Calculated properties

At the LAK with a full core hole on r2SCAN geometries level, an O atom (neighbours In at 2.14 Å (which has 5 O), In at 2.17 Å (6 O), In at 2.26 Å (6 O), In at 2.40 Å (6 O)) in amorphous In-Ga oxide (In:Ga = 3:1) (defect-free, quenched sample 4, 1 eV broadening, energy scale calibrated to ZnO's measured peak) (remark: not checked against measurements; a learned potential made the glass) shows an oxygen K-edge photoabsorption cross section at peak 1 of 2 of 1.01 Mb and an O K-edge XANES peak height (absolute cross section, 2nd of 2 peaks) of 0.92 Mb. At the r2SCAN with a full core hole level, an O atom (neighbours Ga at 1.92 Å (which has 4 O), Ga at 2.15 Å (5 O), In at 2.17 Å (5 O), In at 2.26 Å (6 O)) in amorphous In-Ga-Zn oxide (In:Ga:Zn = 2:3:1) (defect-free, quenched sample 7, 1 eV broadening, energy scale calibrated to ZnO's measured peak) (remark: not checked against measurements; a learned potential made the glass) shows an oxygen K-edge photoabsorption cross section at peak 1 of 4 of 1.03 Mb, an O K-edge XANES peak height (absolute cross section, 2nd of 4 peaks) of 0.76 Mb, a σ_abs at the 3rd of 4 O K-edge peaks of 0.51 Mb and a photoabsorption cross-section σ at O K-edge peak 4 of 4 of 0.43 Mb. At the r2SCAN with a full core hole level, an O atom (neighbours Ga at 1.80 Å (which has 4 O), Ga at 1.82 Å (4 O), Zn at 1.97 Å (5 O)) in gallium zinc oxide (amorphous, 5 Ga per 1 Zn) (quenched sample no. 7, free of defects, convolved with a 1 eV broadening function, energies calibrated on the observed peak of ZnO) (remark: not checked against measurements; a learned potential made the glass) shows an oxygen K-edge photoabsorption cross section at peak 1 of 3 of 0.92 Mb, an O K-edge XANES peak height (absolute cross section, 2nd of 3 peaks) of 0.95 Mb and a σ_abs at the 3rd of 3 O K-edge peaks of 0.51 Mb. According to LAK with a full core hole on r2SCAN geometries, an O atom (neighbours In at 2.16 Å (which has 6 O), In at 2.19 Å (6 O), In at 2.20 Å (6 O), In at 2.39 Å (5 O)) in indium zinc oxide (amorphous, 2 In per 1 Zn) (quenched sample no. 5, free of defects, convolved with a 1 eV broadening function, energies calibrated on the observed peak of ZnO) (remark: not checked against measurements; a learned potential made the glass) has an oxygen K-edge photoabsorption cross section at peak 1 of 3 of 0.83 Mb, an O K-edge XANES peak height (absolute cross section, 2nd of 3 peaks) of 0.78 Mb and a σ_abs at the 3rd of 3 O K-edge peaks of 0.51 Mb. At the LAK with a full core hole on r2SCAN geometries level, an O atom (neighbours Ga at 1.88 Å (which has 4 O), Ga at 1.91 Å (4 O), In at 2.14 Å (5 O)) in indium gallium oxide (amorphous, 1 In per 5 Ga) (quenched sample no. 8, free of defects, convolved with a 1 eV broadening function, energies calibrated on the observed peak of ZnO) (remark: not checked against measurements; a learned potential made the glass) shows an oxygen K-edge photoabsorption cross section at peak 1 of 2 of 1.30 Mb and an O K-edge XANES peak height (absolute cross section, 2nd of 2 peaks) of 0.83 Mb. According to r2SCAN with half a core hole, an O atom (neighbours Ga at 1.87 Å (which has 5 O), Ga at 1.88 Å (4 O), In at 2.14 Å (6 O)) in indium gallium oxide (amorphous, 1 In per 2 Ga) (quenched sample no. 2, free of defects, convolved with a 1 eV broadening function, energies calibrated on the observed peak of ZnO) (remark: not checked against measurements; a learned potential made the glass) has an oxygen K-edge photoabsorption cross section at peak 1 of 3 of 0.98 Mb, an O K-edge XANES peak height (absolute cross section, 2nd of 3 peaks) of 1.31 Mb and a σ_abs at the 3rd of 3 O K-edge peaks of 0.66 Mb. According to LAK with a full core hole on r2SCAN geometries, an O atom (neighbours Zn at 1.98 Å (which has 4 O), Zn at 1.98 Å (5 O), Zn at 2.10 Å (4 O), In at 2.22 Å (5 O)) in indium zinc oxide (amorphous, 1 In per 5 Zn) (quenched sample no. 1, free of defects, convolved with a 1 eV broadening function, energies calibrated on the observed peak of ZnO) (remark: not checked against measurements; a learned potential made the glass) has an oxygen K-edge photoabsorption cross section at peak 1 of 3 of 1.14 Mb, an O K-edge XANES peak height (absolute cross section, 2nd of 3 peaks) of 0.50 Mb and a σ_abs at the 3rd of 3 O K-edge peaks of 0.53 Mb. According to r2SCAN with a full core hole, an O atom (neighbours Ga at 1.88 Å (which has 5 O), In at 2.07 Å (5 O), In at 2.22 Å (6 O); 3.53 Å from the defect) at an O vacancy (charge +2; the missing O was bonded to 2 In and 1 Ga; nearest metals Ga at 2.6 Å, In at 2.6 Å, In at 2.8 Å, In at 3.2 Å and In at 3.4 Å) in amorphous In-Ga oxide (In:Ga = 2:1) (1 eV broadening, energy scale calibrated to ZnO's measured peak) (remark: not checked against measurements; a learned potential made the glass; includes a lasting rearrangement of the glass) has an oxygen K-edge photoabsorption cross section at peak 1 of 4 of 1.07 Mb, an O K-edge XANES peak height (absolute cross section, 2nd of 4 peaks) of 0.63 Mb, a σ_abs at the 3rd of 4 O K-edge peaks of 0.66 Mb and a photoabsorption cross-section σ at O K-edge peak 4 of 4 of 0.44 Mb.